Simulation summary

With DFT (r2SCAN), we obtain for LaPd₂SbP in P4/nmm a DOS at the Fermi level (SOC included) of 0.30 per eV per atom.
Calculations on Ba2Pd2Sn in C2/c with DFT (r2SCAN) yield a DOS at the Fermi level (SOC included) of 0.65 per eV per atom.
Calculations on La₂YSb₃ in C2/m with r2SCAN+rVV10 yield a DOS at the Fermi level (SOC included) of 0.11 per eV per atom.
Calculations on Ti6SnBi2 in P-62m with DFT (r2SCAN) yield a DOS at the Fermi level (SOC included) of 0.39 per eV per atom.
With DFT (r2SCAN), we obtain for Pd₃Ag₆Au₂ in P1̄ a DOS at the Fermi level (SOC included) of 0.26 per eV per atom.
With r2SCAN+rVV10, we obtain for Ta₂VSe₆ in C2/m a DOS at the Fermi level (SOC included) of 0.20 per eV per atom.
Calculations on Pt₃Ge₂Si₂ in C2/m with DFT (r2SCAN) yield a DOS at the Fermi level (SOC included) of 0.25 per eV per atom.
Calculations on Tl₂Cr₂SiTe₆ in C2/m with r2SCAN+rVV10 yield a DOS at the Fermi level (SOC included) of 0.21 per eV per atom.
Calculations on CaLaPt in P4/mmm with DFT (r2SCAN) yield a DOS at the Fermi level (SOC included) of 0.68 per eV per atom and a SOC-corrected cohesive energy of 4.54 eV/atom.
Calculations on Tl₂In₂Se₃ in C2/m with r2SCAN+rVV10 yield a DOS at the Fermi level (SOC included) of 0.016 per eV per atom.
With DFT (r2SCAN), we obtain for V₂RhPt₈ in C2/m a DOS at the Fermi level (SOC included) of 0.93 per eV per atom and a SOC-corrected cohesive energy of 5.42 eV/atom.
With DFT (r2SCAN), we obtain for PdPtGe₂ in P3̄m1 a DOS at the Fermi level (SOC included) of 0.44 per eV per atom.